Computed values

the cleavage of the Ge–Ge bond in the Ge cluster model Ge(OH)₃-GeH₃ by aqueous HF₂⁻ (plus 3 explicit H2O, etchant conc. 1 M, proceeding associatively) was studied in PBE0-D3(BJ)/SMD//B3LYP-D4 (remark: this method missed its lab check), where its free energy of the pre-reaction complex with respect to the isolated reactants at 25 °C equals 15.1 kJ/mol, its first transition-state free energy referenced to the reactants at infinite separation (germanium–fluorine bond formation, 25 °C) equals 47.5 kJ/mol, its Gibbs free energy at 25 °C of adduct intermediate Int1 referenced to the infinitely separated reactants equals 39.3 kJ/mol, its ΔG(separated reactants → TS2) for Ge–Ge bond cleavage at 25 °C equals 135.4 kJ/mol, its G_rel of intermediate 2 after bond scission and attachment of a new group to the center (25 °C, reference: separated reactants) equals 128.4 kJ/mol and its Gibbs free energy change at 25 °C from the isolated reactants to the third transition state (transfer of hydrogen) equals 125.7 kJ/mol.
Interstitial Ni in 4H-SiC (P63mc) (4H polytype, charge +1, spin 1/2, about Cs symmetry, nucleus: Si with 4 C at 1.85 to 1.89 Å, 3.74 Å from the atom with the most spin) was studied in DD-PBE0 on HSE06 geometries, where its ∫(ρ↑ − ρ↓) dV over the atom's Voronoi cell equals 0.004 electrons.
The reaction Hf(NMe2)4 → HfC8H24N4(H)* (in which the surface's O-H bond parts, with what it took from the surface in brackets; Hf(NMe2)4 = tetrakis(dimethylamido)hafnium) at a full inhibitor layer of chlorotrimethylsilane (bound by SiMe3Cl + H* → SiC3H9* + HCl; 2.5 per nm²), less one molecule per cell, on amorphous HfO₂ surface with an OH density of 6.7 nm⁻² (A = 1.19 nm², P = 10 Pa) was studied in transition-state theory on HSE06-D3(BJ)//r²SCAN+rVV10 (remark: not checked against measurements; a product has no bond to the surface, and might desorb; one patch of a glass that a learned potential made; the product can fall back, so it assumes a further step that takes 1 s; with estimated vibrations), where its log10 of the net rate per site in s⁻¹ at 150 °C, ignoring competing reactions equals -9.2, its log10 of the net rate per site in s⁻¹ at 250 °C, ignoring competing reactions equals -11.4 and its log10 of the net rate per site in s⁻¹ at 350 °C, ignoring competing reactions equals -12.9.
Within ωB97X-D3(BJ), gaseous SeF3 (name: selenium trifluoride) is found to have a shortest Se–F bond length (central atom to ligand) of 1.705 Å, a maximum Se–F distance (central atom to ligand) of 1.793 Å, a narrowest F–Se–F angle of 86 deg and a maximum F-Se-F angle of 164 deg.
Within r²SCAN-D4//ωB97X-D3(BJ), the gas-phase dissociation TaClBr3 → TaClBr2 + Br (remark: not checked against measurements; a ground state's spin is unsure) is found to have a BDE(0 K) of 3.91 eV.
the surface reaction CCN* → C2* + N* on the Al-terminated γ-TiAl(110) surface was studied in r²SCAN+rVV10//rev-vdW-DF2 (remark: the same calculation in rev-vdW-DF2 missed its lab check; the slab's lower magnetic state isn't used), where its activation energy from the adsorbed reactant equals 0.54 eV.
Within B3LYP-D4/C-PCM with no outer waters, the [Fe(NH₃)₆]²⁺ complex in water (high-spin octahedral, S = 2) is found to have a length of the N–H bond to the most positive H atom of 1.023 Å, a zero-point vibrational energy of 591.0 kJ/mol, a harmonic νs(Fe–L) of 331 cm-1 and a number of atoms directly bonded to the iron atom of 6.
B-doped SiGe (F-43m, 3.7×10²⁰ cm⁻³, 1.56% of Si sites substituted) (non-SOC calculation, ordered alloy host at its undoped r2SCAN lattice constants, periodic neutral impurity array) was studied in TASK on r²SCAN geometries (remark: the same calculation in HSE06 missed its lab check), where its computed shift in bandgap energy from the undoped to the doped crystal (host-like band edges) equals -0.014 eV.